Calculated properties

* α-quartz SiO2 (P3221), S on O's site next to a vacancy of O, charge +1, spin 1/2, about C1 symmetry, nucleus: O with 2 Si at 1.61 Å, 1.61 Å from the atom with the most spin: r2SCAN on HSE06 geometries (remark: this charge is never the stable one; in a test radical the isotropic part was over 25% off the all-electron value) isotropic ¹⁷O hyperfine coupling a -55.2 MHz, axial ¹⁷O hyperfine coupling b (A∥ = a + 2b) -8.17 MHz
* rutile-structured TiO$_{2}$ with 1 scandium substituted for titanium and 1 interstitially incorporated lithium per 16 formula units, lowest in energy of the configurations sampled, zero-stress P1 structure, undistorted rutile axes a ≤ b, monodomain at 0 K with strain held fixed: PBEsol (remark: the same calculation in r2SCAN+rVV10 missed its lab check; the rutile cell can't hold a distortion that may lower it; the cell is polar, so this may be a frozen ferroelectric's response; undoped rutile TiO2 comes out much too soft) permittivity between fields of ±1 MV/cm (along c) 243, polarization induced by 1 MV/cm (along c, in the stiffer sense) 18.99 μC/cm², energy density stored at 1 MV/cm (along c, in the stiffer sense) 8.65 J/cm³, polarization induced by 1 MV/cm (along c, in the softer sense) 23.95 μC/cm², energy density stored at 1 MV/cm (along c, in the softer sense) 11.75 J/cm³
* TaN (P-6m2), Bi migration by the vacancy mechanism, on N's site, paired with a vacancy of N: RPBE on r2SCAN geometries (remark: the same calculation in r2SCAN missed its lab check; a structure wasn't relaxed in its final electronic state) activation energy of diffusion at a fixed vacancy concentration 3.61 eV
* adsorbed MoO$_{2}$Cl$_{2}$ on tetragonal MoSi$_{2}$(112) (Si termination, 5.6 I/nm² preadsorbed), 1.24 nm² of surface per periodic cell: rev-vdW-DF2 (remark: this method missed its lab check on clean surfaces; the surface itself rearranges; the layer rearranges into a higher form than its reference, and a lower one may exist; the search may have missed a lower arrangement of the layer) adsorption energy (negative if bound) -1.68 eV
* Co$_{35}$Ta$_{65}$ (amorphous), melt-quench structure, spins initialised parallel: PBEsol (remark: a learned potential made the glass) shortest distance from Co to the nearest Co 2.26 Å, shortest distance from Co to the nearest Ta 2.26 Å, shortest distance from Ta to the nearest Ta 2.54 Å
* a-InGaZnO (In:Ga:Zn = 1:4:1), Zn atom (neighbours O at 2.00, 2.01, 2.03, 2.08 and 2.31 Å; nearest metal Zn at 2.88 Å), non-defective cell, melt-quench realization 3: LAK ΔSCF on r2SCAN geometries (remark: not checked against measurements; a learned potential made the glass) core-level Zn 2p binding-energy shift (relative to its element's mean in the defect-free film) 0.12 eV
* the aqueous cleavage of the Si-N bond of SiF3-NHSi(CH3)3 (a cluster model of SiCN) by acid hydrolysis with H3O⁺, 3 further explicit waters, etchant at 1 mol/L, an alternative to the lowest path found, associative path: PBE0-D3(BJ)/SMD//B3LYP-D4 (remark: this method missed its lab check; probably too high, as the hydronium must stay beside the bond; ωB97M-V's Si-N barriers are far below those from measured etch rates) Gibbs energy barrier at 25 °C (largest rise from the reactants or any minimum reached first) 55.8 kJ/mol
* ZrO$_{2}$:Al,H (P21/c monoclinic) with 3.12% cation-site Al and 1.56% anion-site H, zero stress, one Zr$_{31}$AlO$_{63}$H special quasirandom structure (SQS): r2SCAN (remark: not checked against measurements) mean optical permittivity 4.80
* diamond (carbon), complex of substitutional boron and substitutional magnesium, 0 charge state, slightly distorted from C3v to Cs: PBEsol at r2SCAN's lattice mean distance from B to 3 C neighbours (for the defect's B) 1.520 Å
* diffusion of Ru along the Mo(110)–TiN(111) coincidence boundary, TiN being Ti-terminated, 14:13 surface unit cells, twist angle 0.8°, in-plane strain in TiN of 0.2% and -2.7%: RPBE (remark: the same calculation in r2SCAN missed its lab check; an idealized interface) migration barrier of the pair of substitutional Ru and a vacancy on Mo sites (along [-111]) 1.28 eV, migration barrier of the pair of substitutional Ru and a vacancy on Mo sites (along [1-12]) 1.28 eV
* product complex of the gas-phase silylation NiCp(NO) + SiH4 → Ni(SiH3)(NO) + CpH, spin multiplicity 1: PBE0-D3(BJ)//ωB97X-D3(BJ) (remark: not checked against measurements; spin-contaminated) enthalpy at 298 K relative to the separated reactants 62.2 kJ/mol
* gaseous HfCl3(NC4H8), name: trichloro(pyrrolidino)hafnium: G0W0@ωB97X-D3(BJ)//ωB97X-D3(BJ) (remark: not checked against measurements) binding energy of occupied level 7 (counted from the highest, with levels of like energy grouped) 12.5 eV, binding energy of occupied level 8 (counted from the highest, with levels of like energy grouped) 12.8 eV, binding energy of occupied level 9 (counted from the highest, with levels of like energy grouped) 12.9 eV, binding energy of occupied level 10 (counted from the highest, with levels of like energy grouped) 13.5 eV, binding energy of occupied level 11 (counted from the highest, with levels of like energy grouped) 13.9 eV, binding energy of occupied level 12 (counted from the highest, with levels of like energy grouped) 14.6 eV
* zinc blende GaN co-doped with 16.7% Mg and 16.7% Ge on the cation sites, zero stress, one Ga$_{32}$Mg$_{8}$Ge$_{8}$N$_{48}$ special quasirandom structure (SQS): r2SCAN+rVV10 (remark: not checked against measurements) energy relative to the wurtzite phase 1.4 meV per formula unit
* 2H-aluminium nitride, complex of aluminum-site germanium and a missing nitrogen atom, overall spin moment 1 μB when the defect charge is -1, 0 μB when it is -2, metastable arrangement when it is -1: DD-r2SCAN (remark: one charge is never the lowest (negative U); a lower electronic state was found; such values missed their lab check) vertical emission energy if radiative (electron capture at charge -1) 0.90 eV, vertical photoionization energy (electron release from charge -2) 2.96 eV, vertical emission energy if radiative (hole capture at charge -2) 3.69 eV, vertical photoionization energy (hole release from charge -1) 5.75 eV
* gas-phase dissociative ionization e⁻ + GaCl2(iPr-amd) → GaCl2 + iPr-amd⁺ (rearranged) + 2 e⁻, iPr-amd: N,N'-diisopropylacetamidinato: PBE0-D3(BJ)//ωB97X-D3(BJ) (remark: not checked against measurements) thermochemical threshold energy at 0 K 9.75 eV
* polar orthorhombic (Pca21) Hf0.5Zr0.5O2 with Sn on 6.25% of the cation sites, clamped to the polar phase's (001) plane at 0% biaxial strain, in its own lowest orientation, one quasi-random Hf15Zr15Sn2O64 cell: HSE06 on r2SCAN+rVV10 geometries (remark: not checked against measurements) energy relative to the polar Pca21 film 0.0 meV per formula unit